{"formula": "Ni₄InSb", "sg": "P6̄m2", "xc": "vdW-DF-cx", "density of states within about 0.2 eV of the Fermi level [states/eV per atom]": 0.625}
{"formula": "HfZrN", "sg": "Pmn2₁", "xc": "r²SCAN", "density of states within about 0.2 eV of the Fermi level [states/eV per atom]": 0.416}
{"formula": "Hf₂Zr₂N₃", "sg": "R3m", "case": "(112̄0) facet, film thickness 8.0 Å", "xc": "GGA-PBE", "density of states within about 0.2 eV of the Fermi level [states/eV per atom]": 0.539}
{"formula": "Li₃Cd", "sg": "Fm3̄m", "case": "(110) facet, film thickness 4.7 Å", "xc": "PBE+D3", "density of states within about 0.2 eV of the Fermi level [states/eV per atom]": 0.547}
{"formula": "ordered W₀.₆Mo₀.₄Si₂", "sg": "Fmmm", "case": "(010) facet, film thickness 7.9 Å", "xc": "AM05", "density of states within about 0.2 eV of the Fermi level [states/eV per atom]": 0.574}
{"formula": "η-AuSn₄", "sg": "Ccce", "case": "(001) facet, film thickness 13.0 Å", "xc": "r2SCAN+rVV10", "remark": "doubtful", "density of states within about 0.2 eV of the Fermi level [states/eV per atom]": 0.407}
{"formula": "KMo₂AgC₂", "sg": "P6̄m2", "case": "(112̄0) facet, film thickness 7.8 Å", "xc": "GGA-PBEsol", "density of states within about 0.2 eV of the Fermi level [states/eV per atom]": 0.493}
{"formula": "Cr₂TiS₄", "sg": "C2/m", "case": "(001) facet, film thickness 10.6 Å", "xc": "AM05", "density of states within about 0.2 eV of the Fermi level [states/eV per atom]": 0.715, "spin polarisation near the Fermi level [%]": 25.56, "largest spin moment on one atom [μB]": 1.484}
{"formula": "CoPd5I2", "sg": "I4/mmm", "case": "sheet, 2 layers", "xc": "r²SCAN", "remark": "doubtful: the cells may be in different spin or electronic states, so their differences needn't come from the stated change", "density of states within about 0.2 eV of the Fermi level [states/eV per atom]": 0.866, "spin polarisation near the Fermi level [%]": -38.76, "largest spin moment on one atom [μB]": 2.487}
{"formula": "Ta₂NbC₂Si", "sg": "I4mm", "xc": "r2SCAN+rVV10", "density of states within about 0.2 eV of the Fermi level [states/eV per atom]": 0.228}
{"formula": "Mg2NiZnSn2", "sg": "R3m", "case": "(11-20) surface, 4.4 Å film", "xc": "GGA-PBEsol", "density of states within about 0.2 eV of the Fermi level [states/eV per atom]": 0.645}
{"formula": "Mg₅In", "sg": "P6̄2m", "case": "(101̄0) facet, film thickness 9.6 Å", "xc": "GGA-PBE", "remark": "doubtful", "density of states within about 0.2 eV of the Fermi level [states/eV per atom]": 0.452}
{"formula": "ScVGe₂Si₂", "sg": "Amm2", "case": "(010) facet, film thickness 3.6 Å", "xc": "GGA-PBEsol", "density of states within about 0.2 eV of the Fermi level [states/eV per atom]": 0.882}
{"formula": "TiPtSe₃Te", "sg": "Pm", "xc": "optB88-vdW", "density of states within about 0.2 eV of the Fermi level [states/eV per atom]": 0.175}
{"formula": "δ-WN", "sg": "P6̄m2", "xc": "GGA-PBEsol", "density of states within about 0.2 eV of the Fermi level [states/eV per atom]": 0.495, "mean Fermi velocity [10⁵ m/s]": 7.241}
{"formula": "NaSn₂As₂", "sg": "R3̄m", "xc": "r2SCAN+SOC", "density of states within about 0.2 eV of the Fermi level [states/eV per atom]": 0.303}
{"formula": "Au2SnTe3", "sg": "Imm2", "xc": "GGA-PBEsol", "density of states within about 0.2 eV of the Fermi level [states/eV per atom]": 0.249}
{"formula": "hcp Mg", "sg": "P6₃/mmc", "case": "(0001) facet, film thickness 20.6 Å", "xc": "GGA-PBEsol", "density of states within about 0.2 eV of the Fermi level [states/eV per atom]": 0.430}
{"formula": "Cu2Zn", "sg": "I4/mmm", "case": "(100) surface, 3.9 Å film", "xc": "GGA-PBE", "density of states within about 0.2 eV of the Fermi level [states/eV per atom]": 0.358}
{"formula": "TiS", "case": "(11-20) film, ca. 8 Å thick, outermost sulfur exchanged for selenium", "xc": "LDA", "density of states within about 0.2 eV of the Fermi level [states/eV per atom]": 1.011, "spin polarisation near the Fermi level [%]": 21.36, "largest spin moment on one atom [μB]": 0.541}
{"formula": "Sc", "case": "(111) film, ca. 8 Å thick, outermost scandium exchanged for zirconium", "xc": "r²SCAN", "density of states within about 0.2 eV of the Fermi level [states/eV per atom]": 2.371}
{"formula": "MnZnTe₂", "sg": "P3̄m1", "case": "(101̄0) facet, film thickness 10.7 Å", "xc": "LDA", "density of states within about 0.2 eV of the Fermi level [states/eV per atom]": 0.440, "spin polarisation near the Fermi level [%]": -4.62, "largest spin moment on one atom [μB]": 4.347}
{"formula": "TiB", "sg": "Pnma", "case": "(010) surface, 9.1 Å film", "xc": "r²SCAN", "density of states within about 0.2 eV of the Fermi level [states/eV per atom]": 0.559}
{"formula": "AlCu", "sg": "P-6m2", "case": "(11-20) surface, 5.5 Å film", "xc": "GGA-PBEsol", "density of states within about 0.2 eV of the Fermi level [states/eV per atom]": 0.485}
{"formula": "HfNbO₄", "sg": "Pmmn", "case": "(100) facet, film thickness 3.6 Å", "xc": "r2SCAN+SOC", "density of states within about 0.2 eV of the Fermi level [states/eV per atom]": 0.189}
{"formula": "Heusler LiPd2Ga", "sg": "Fm-3m", "case": "(110) surface, 10.5 Å film", "xc": "r²SCAN", "density of states within about 0.2 eV of the Fermi level [states/eV per atom]": 0.333}
{"formula": "NbC", "case": "(001) film, ca. 11 Å thick, outermost niobium exchanged for molybdenum", "xc": "GGA-PBE", "density of states within about 0.2 eV of the Fermi level [states/eV per atom]": 0.519}
{"formula": "Ge₅C", "sg": "Imm2", "xc": "GGA-PBE", "density of states within about 0.2 eV of the Fermi level [states/eV per atom]": 0.080}
{"formula": "Sr₂VO₄", "case": "(001) film, ca. 13 Å thick, outermost strontium exchanged for barium", "xc": "r²SCAN", "density of states within about 0.2 eV of the Fermi level [states/eV per atom]": 0.280, "spin polarisation near the Fermi level [%]": 95.31, "largest spin moment on one atom [μB]": 0.783}
{"formula": "Heusler Co₂FeGe", "case": "(110) facet, film thickness 8.0 Å", "xc": "LDA", "density of states within about 0.2 eV of the Fermi level [states/eV per atom]": 0.676, "spin polarisation near the Fermi level [%]": -25.20, "largest spin moment on one atom [μB]": 2.922}
{"formula": "AuMg", "case": "(110) film, about 9 Å thick, with Ag for the outermost Au", "xc": "PBE+D3(BJ)", "density of states within about 0.2 eV of the Fermi level [states/eV per atom]": 0.361}
{"formula": "Sb", "case": "(0001) film, about 15 Å thick", "xc": "GGA-PBEsol", "remark": "doubtful", "density of states within about 0.2 eV of the Fermi level [states/eV per atom]": 0.128}